Simulation summary

When CHOH* dissociation to COH* + H* at the (0001) surface of ruthenium is calculated with rev-vdW-DF2 (remark: not checked against measurements), the reaction energy (each species adsorbed separately) is -0.92 eV.